Computed values

DFT (r2SCAN) run on a-Ga-Zn-O (cation ratio Ga:Zn = 2:1), O atom (bonded to 2 Ga and 1 Zn; 3.70 Å from the defect) at interstitial H (charge -1; as a hydroxyl; nearest metals Ga at 2.4 Å, Zn at 2.4 Å, Zn at 2.5 Å, Ga at 3.0 Å and Ga at 3.4 Å) (remark: not checked against measurements; a learned potential made the glass; metals trap two of the electrons; includes a lasting rearrangement of the glass; without the cell's charged background, about 0.2 eV higher per unit of positive charge; with the core hole its sign may differ) finished: ΔEB(O 1s, initial state) with respect to the pristine-film O average = -0.20 eV, initial-state O 1s core-level binding energy shift relative to the same atom in the defect-free structure = 0.25 eV